First-principles data

antifluorite diiridium phosphide was studied in RPBE (remark: not checked against measurements; the phonons aren't converged; the lattice has imaginary phonons at 295 K in one or more functionals), where its ρ₀λ product (constant mean free path approximation) equals 9.40 ×10⁻¹⁶ Ω m².

Hf2PdSb3 (P-4m2) (r2SCAN structure) was studied in r2SCAN with spin–orbit coupling, where its (ρ₀λ)_a, constant mean free path equals 16.1 ×10⁻¹⁶ Ω m², its c-axis ρ₀λ figure of merit in the constant-mean-free-path approximation equals 58.8 ×10⁻¹⁶ Ω m² and its ρλ product (constant mean free path, from the direction-averaged conductivity) equals 21.3 ×10⁻¹⁶ Ω m².

Within LAK, BaIrIn4 (Pmma) (r2SCAN structure, axes b < c < a) is found to have a (ρ₀λ)_a, constant mean free path of 30.6 ×10⁻¹⁶ Ω m², a b-axis ρ₀λ figure of merit in the constant-mean-free-path approximation of 20.8 ×10⁻¹⁶ Ω m², a c-axis ρ₀λ figure of merit in the constant-mean-free-path approximation of 39.4 ×10⁻¹⁶ Ω m² and a ρλ product (constant mean free path, from the direction-averaged conductivity) of 28.2 ×10⁻¹⁶ Ω m².

Within HSE06, Sc5Pd4Si6 (Immm) (r2SCAN structure, axes a < b < c) is found to have a (ρ₀λ)_a, constant mean free path of 25.0 ×10⁻¹⁶ Ω m², a b-axis ρ₀λ figure of merit in the constant-mean-free-path approximation of 46.4 ×10⁻¹⁶ Ω m², a c-axis ρ₀λ figure of merit in the constant-mean-free-path approximation of 60.6 ×10⁻¹⁶ Ω m² and a ρλ product (constant mean free path, from the direction-averaged conductivity) of 38.4 ×10⁻¹⁶ Ω m².